Calculated properties

## NbI₄(a) → NbI₃(a) + I(a) on the Si-terminated (101̄2) face of NbSi₂
optB88-vdW//rev-vdW-DF2 results
remark: the same calculation in rev-vdW-DF2 missed its lab check; the surface itself rearranges
energy barrier for the surface reaction from the adsorbed initial state: 0.19 eV

## the reaction B2* → 2 B* on Al/Sc-terminated Al3Sc(111)
optB88-vdW//rev-vdW-DF2 results
remark: not checked against measurements; the surface itself rearranges; an adsorbed atom has sunk below the surface
reaction energy at infinite separation of the adsorbed species: 0.88 eV

## Ga + Ir system (two neutral atoms in free space), most stable electronic state found, E = 0 for the dissociated atoms
scalar-relativistic MP2 results
remark: not checked against measurements; lacks spin-orbit coupling, which matters here
interaction potential at an internuclear distance of 1 Å: 177.4 eV
interaction potential at an internuclear distance of 1.1 Å: 110.4 eV
interaction potential at an internuclear distance of 1.2 Å: 68.84 eV
interaction potential at an internuclear distance of 1.3 Å: 41.94 eV
interaction potential at an internuclear distance of 1.4 Å: 25.03 eV
interaction potential at an internuclear distance of 1.5 Å: 14.08 eV

## Aurivillius-phase SrBi2Ta2O9 (Cmc21), Sb on Sr's site
r2SCAN with HSE06 band edges results
remark: the host's gap is unsure
E(+1/+3) - E_VBM: 1.39 eV
E_CBM - E(+1/+3): 2.38 eV

## a-SiO₂ with an OH site density of 4.1 sites/nm², reaction O-[C3H9Si]* + SiH2(NEt2)2 → O-SiH2(NEt2)* + [C3H9Si]NEt2 (SiH2(NEt2)2 = bis(diethylamino)silane) at a full inhibitor layer of (dimethylamino)trimethylsilane (bound by SiMe3(NMe2) + H* → SiC3H9* + C2H7N; 2.8 per nm²), less one molecule per cell,, 1.45 nm² surface unit cell
r2SCAN+rVV10 results
remark: not checked against measurements; from a constrained structure, not a true saddle; one patch of a glass that a learned potential made; the slab has a lower form
ΔETS (vs. separated reactants): 1.39 eV
activation barrier relative to the adsorbed state: 2.11 eV

## BAs (boron arsenide) (F4̄3m), 90-degree Shockley partial, Burgers vector 1/6⟨112⟩, line along ⟨110⟩, glide plane (111), core structure: glide set, with the double-period reconstruction, dipole array with cores 17 Å apart
dielectric-dependent r2SCAN hybrid on r2SCAN geometries results
remark: the same calculation in HSE06 missed its lab check
E_HOMO − E_VBM(bulk) over both dislocation cores, with bulk Eg = 1.9 eV: 0.12 eV
lowest unoccupied level relative to the bulk VBM (over both cores, bulk band gap 1.9 eV): 0.99 eV

## the second intermediate in the aqueous cleavage of the Si-O bond of SiF2-O in the ring SiF2O(SiH2O)2 (a cluster model of strained SiO2) by water, 3 further explicit waters, in pure water, associative path; at this point: adduct
B3LYP-D4/C-PCM results
r(Si–O_leaving): 1.755 angstrom

## V + Au system (two neutral atoms in free space), most stable electronic state found, E = 0 for the dissociated atoms
scalar-relativistic Hartree-Fock results
remark: not checked against measurements
interaction potential at an internuclear distance of 0.7 Å: 731.9 eV
interaction potential at an internuclear distance of 0.8 Å: 425.2 eV
interaction potential at an internuclear distance of 0.9 Å: 256.9 eV
interaction potential at an internuclear distance of 1 Å: 160.1 eV
interaction potential at an internuclear distance of 1.1 Å: 101.8 eV
interaction potential at an internuclear distance of 1.2 Å: 66.07 eV

## amorphous indium-zinc oxide (1:1 In:Zn), defect-free
HSE06 ΔSCF on r2SCAN geometries results
remark: such values missed their lab check; a learned potential made the glass
change in the mean binding-energy difference O 1s less Zn 2p (relative to crystalline ZnO, highest of 4 quenched samples): -0.41 eV
1σ of Δ⟨EB(O 1s) − EB(Zn 2p)⟩ over 4 quenched samples: 0.06 eV

## e + InCl₃(AsH₃) → AsH₃ + InCl₃+ + 2e (dissociative ionization, gas phase)
CCSD(T)//ωB97X-D3(BJ) results
remark: not checked against measurements
minimum energy thermochemically required for the reaction at 0 K: 11.68 eV

## clean copper (111) surface, reaction MoO2Cl2 → MoO2Cl* + Cl* at a full inhibitor layer of acetylacetone (enol) (bound by Hacac → C5H7O2* + ½ H2; 2.7 per nm²), less one molecule per cell,, surface cell area 1.48 nm², p = 10 Pa
transition-state theory on rev-vdW-DF2//r2SCAN+rVV10 results
remark: not checked against measurements; from a constrained structure, not a true saddle; the inhibitors move aside, over an unknown barrier; with estimated vibrations
base-10 logarithm of the unimolecular rate constant from the adsorbed state in s⁻¹ at 400 °C: 13.1

## CaPtSn (Pnma), r²SCAN meta-GGA geometry, axes labelled c, a, b from longest to shortest
r2SCAN with spin–orbit coupling + Boltzmann transport with a constant mean free path results
remark: the same calculation in r2SCAN missed its lab check; the mean Hall coefficient's sign depends on the scattering that is assumed
weak-field ordinary Hall coefficient at 295 K with the magnetic field along the a axis: 3.22 ×10⁻¹⁰ m³/C
low-field ordinary Hall constant at 295 K for a field applied along the b direction (positive if hole-like): -1.43 ×10⁻¹⁰ m³/C
RH (ordinary, B → 0, B ∥ c, T = 295 K, negative if electron-like): -4.41 ×10⁻¹⁰ m³/C
direction-averaged ordinary low-field Hall coefficient RH at 295 K (negative for electrons): -0.871 ×10⁻¹⁰ m³/C

## O-site N in amorphous In-Ga mixed oxide ([In]:[Ga] = 3:1), relative to half a molecule each of N₂ and O₂, electron chemical potential at the CBM, O site with original nearest neighbours Ga at 1.84, 1.88 Å and In at 2.18 Å
r2SCAN results
remark: a learned potential made the glass; not checked against measurements, and a related check on crystals missed; a single hole may be bound too weakly; one site in one model
ΔEf (charge 0): 4.72 eV

## Nb (niobium) (Im3̄m), impurity-diffusion jump of one gallium atom into a neighboring niobium vacancy, 2.86 Å hop along (0.5, 0.5, 0.5) in fractional coordinates
PBEsol results
remark: not checked against measurements
energy barrier Eb: 0.69 eV

## a-In–Ga–Zn–O with cation ratio In:Ga:Zn = 2:1:1, O atom (neighbours Zn at 1.89 Å (which has 4 O), Zn at 1.96 Å (4 O), In at 2.09 Å (5 O), Zn at 2.19 Å (5 O); 2.5 Å from the defect) at an O vacancy (charge +2; the missing O was bonded to 3 In and 1 Zn; nearest metals In at 2.1 Å, In at 2.4 Å, Zn at 2.5 Å, In at 2.8 Å and Zn at 3.1 Å)
HSE06 ΔSCF on r2SCAN geometries results
remark: not checked against measurements; a learned potential made the glass; includes a lasting rearrangement of the glass; without the cell's charged background, about 0.2 eV higher per unit of positive charge
XPS chemical shift ΔEb of the O 1s level relative to its mean in the defect-free film: -0.34 eV

## TiCl₄ on a Ge(100)-(2×1) slab whose dimers each hold one OH and one H, with all OH on the same side of the row, molecularly adsorbed at 0.78 per nm²
RPA+rSE@PBEsol//r2SCAN+rVV10 results
remark: not checked against measurements
adsorption energy (negative if bound): -1.43 eV